First-principles data

When TiNbRu4Al2 (P4/mmm) is calculated with WC, the D(E) averaged from about 0.4 eV below to about 0.4 eV above EF is 0.632 states/eV per atom.
When Si2CGe (P3m1) is calculated with r2SCAN, the D(E) averaged from about 0.4 eV below to about 0.4 eV above EF is 0.127 states/eV per atom.
We ran PBEsol on IrCuAl4 (I422) and found that its D(E) averaged from about 0.4 eV below to about 0.4 eV above EF is 0.410 states/eV per atom.
We ran LDA on TiNbCN (P3m1) and found that its D(E) averaged from about 0.4 eV below to about 0.4 eV above EF is 0.301 states/eV per atom.
When IrSn2 (Fm-3m) is calculated with r2SCAN, the D(E) averaged from about 0.4 eV below to about 0.4 eV above EF is 0.417 states/eV per atom.
We ran PBE on an arsenic dopant on a germanium site in Ti2GeSi3 (C222_1) (1 in 4) and found that its D(E) averaged from about 0.4 eV below to about 0.4 eV above EF is 0.325 states/eV per atom.
When a nickel dopant on a copper site in NbCu2 (Fd-3m) (1 in 16) is calculated with PBEsol, the D(E) averaged from about 0.4 eV below to about 0.4 eV above EF is 1.291 states/eV per atom.
We ran PBE on KCu4As2 (R-3m) and found that its D(E) averaged from about 0.4 eV below to about 0.4 eV above EF is 0.260 states/eV per atom.